DFT-PBEsol gives Li2AgSn [Fm-3m] a formation energy per atom of -0.3 eV atom⁻¹. PET-OMat-S (machine-learned potential) predicts that CoC2N2S2 [P-1] (remark: doubtful: it includes the strain energy of another functional's geometry) has a formation energy per atom of 0.1 eV atom⁻¹. Experimentally, CoC2N2S2 (C2/m) has a formation enthalpy of 101 kJ/mol, or 0.15 eV/atom (298 K).